Computed values

bare TiN(100), C atom (bonded to 3 H and O; one of 3 alike) of intact adsorbed Si(nPr)(OMe)3, coverage 0.56 per nm² by RPBE ΔSCF on r2SCAN+rVV10 geometries (remark: its lab check passed, but had no case like this; the hole is probably overscreened in this small cell) → C 1s core-level binding energy relative to E$_F$ (calibrated against one experimental peak) 287.40 eV
amorphous SiO$_2$ surface at a coverage of 4.1 Si-CH$_3$ groups per nm², C atom (in C12H28HfO4; bonded to H, O and 2 C; one of 4 alike) of reacted Hf(OiPr)4 (split into C9H21HfO3 (on O) and C3H7O (on Si)), surface coverage 0.34 nm⁻² by HSE06 ΔSCF on r2SCAN+rVV10 geometries (remark: its lab check passed, but had no case like this; one small patch, and a learned potential made the glass; other products may be lower) → C 1s BE (vs. E$_{vac}$ of the adsorbate-free surface, one-point calibration to experiment) 291.44 eV
bare Si0.5Ge0.5(100), with buckled dimers (p(2×2)), C atom (bonded to 2 H and C, and to Ge of the surface) of intact adsorbed C2H4, coverage 0.82 per nm² by PBEsol ΔSCF on r2SCAN+rVV10 geometries (remark: one random arrangement of the alloy) → C 1s BE (vs. E$_{vac}$ of the adsorbate-free surface, one-point calibration to experiment) 288.83 eV